First-principles data

Q: What does DFT (r2SCAN) give for La₂CuIn₈ [P4/mmm, tetragonal]?
A: The shortest Cu–In bond length is 2.80 angstrom, the closest In–In contact distance is 2.94 angstrom and the shortest La–In bond length is 3.33 angstrom.

Task: estimate the DFT (r2SCAN) result for Sc₂VFe₅B₂ [P4/mbm, tetragonal].
Answer: shortest Fe–B bond length 2.13 angstrom, shortest V–Fe bond length 2.51 angstrom and shortest Sc–B bond length 2.61 angstrom

Task: estimate the r²SCAN+rVV10 result for LaInSnBi [Pmmm, orthorhombic].
Answer: shortest In–Sn bond length 3.40 angstrom and shortest La–Bi bond length 3.40 angstrom

Task: estimate the DFT (r2SCAN) result for Ti₂Pt [I4/mmm, tetragonal].
Answer: shortest Ti–Pt bond length 2.73 angstrom

Task: estimate the DFT (r2SCAN) result for NaCuPtO₄ [Imma, orthorhombic].
Answer: shortest Cu–O bond length 2.01 angstrom, shortest Pt–O bond length 2.02 angstrom and shortest Na–O bond length 2.17 angstrom

Q: What does r²SCAN+rVV10 give for Ag2HgF6 [P-1]?
A: The shortest Ag–F bond length is 2.07 angstrom and the shortest Hg–F bond length is 2.12 angstrom.

Task: estimate the DFT (r2SCAN) result for ErMoO₄Cl [C2/m, monoclinic].
Answer: shortest Mo–O bond length 1.74 angstrom, shortest Er–O bond length 2.25 angstrom and shortest Er–Cl bond length 2.68 angstrom

Q: What does r²SCAN+rVV10 give for C₁₃H₁₄O₂ [P2₁, monoclinic]?
A: The shortest C–H bond length is 1.08 angstrom, the shortest C–O bond length is 1.22 angstrom and the closest C–C contact distance is 1.37 angstrom.

Task: estimate the DFT (r2SCAN) result for Mg2InTaO6 [R3].
Answer: shortest Ta–O bond length 1.94 angstrom, shortest Mg–O bond length 2.01 angstrom and shortest In–O bond length 2.09 angstrom

Q: What does DFT (r2SCAN) give for Na2BiPuS4 [P2/m]?
A: The shortest Pu–S bond length is 2.81 angstrom, the shortest Bi–S bond length is 2.83 angstrom and the shortest Na–S bond length is 2.93 angstrom.

Q: What does DFT (r2SCAN) give for Ca3NiAu [C2/m]?
A: The closest Ni–Ni contact distance is 2.34 angstrom, the shortest Ca–Ni bond length is 2.72 angstrom and the shortest Ca–Au bond length is 3.03 angstrom.

Task: estimate the DFT (r2SCAN) result for YCoSi [I4/mmm, tetragonal].
Answer: shortest Co–Si bond length 2.39 angstrom and shortest Y–Co bond length 2.83 angstrom

Task: estimate the DFT (r2SCAN) result for Cs₂Co₃S₄ [P6₃/mmc, hexagonal].
Answer: shortest Co–S bond length 2.20 angstrom and shortest Cs–S bond length 3.49 angstrom

Task: estimate the DFT (r2SCAN) result for LaRhPdGa2 [I-4m2].
Answer: shortest Pd–Ga bond length 2.49 angstrom, shortest Rh–Ga bond length 2.49 angstrom and shortest La–Ga bond length 3.29 angstrom

Task: estimate the DFT (r2SCAN) result for CaLaPd₅Ga₂ [P4/mmm, tetragonal].
Answer: shortest Pd–Ga bond length 2.48 angstrom, shortest La–Pd bond length 3.00 angstrom and shortest Ca–Ga bond length 3.26 angstrom

Q: What does r²SCAN+rVV10 give for RbPaBi2 [R-3m]?
A: The shortest Pa–Bi bond length is 3.12 angstrom and the shortest Rb–Bi bond length is 3.73 angstrom.

Task: estimate the DFT (r2SCAN) result for Eu₂Zn₂GeSi [P6̄m2, hexagonal].
Answer: shortest Zn–Ge bond length 2.45 angstrom, shortest Zn–Si bond length 2.45 angstrom and shortest Eu–Zn bond length 3.25 angstrom

Q: What does DFT (r2SCAN) give for Y₂Cu₄Ga₃Si [P4̄m2, tetragonal]?
A: The shortest Cu–Ga bond length is 2.39 angstrom, the shortest Cu–Si bond length is 2.41 angstrom and the shortest Y–Ga bond length is 3.10 angstrom.

Q: What does DFT (r2SCAN) give for Na₂MnNpSe₄ [P2/m, monoclinic]?
A: The shortest Mn–Se bond length is 2.77 angstrom, the shortest Np–Se bond length is 2.79 angstrom and the shortest Na–Se bond length is 2.98 angstrom.

Task: estimate the DFT (r2SCAN) result for Sc6In2N [Fm-3m].
Answer: shortest Sc–N bond length 2.21 angstrom and shortest Sc–In bond length 3.18 angstrom

Q: What does r²SCAN+U give for Ba₂EuNpO₆ [P1̄, triclinic]?
A: The shortest Np–O bond length is 2.07 angstrom, the shortest Eu–O bond length is 2.34 angstrom and the shortest Ba–O bond length is 2.65 angstrom.

Task: estimate the DFT (r2SCAN) result for MgCdO₂ [I4̄2d, tetragonal].
Answer: shortest Mg–O bond length 1.97 angstrom and shortest Cd–O bond length 2.20 angstrom

Task: estimate the DFT (r2SCAN) result for ScAuGe [Pnma].
Answer: shortest Au–Ge bond length 2.56 angstrom and shortest Sc–Ge bond length 2.79 angstrom

Q: What does DFT (r2SCAN) give for Y₅As₄S [Immm, orthorhombic]?
A: The shortest Y–As bond length is 2.85 angstrom and the shortest Y–S bond length is 2.88 angstrom.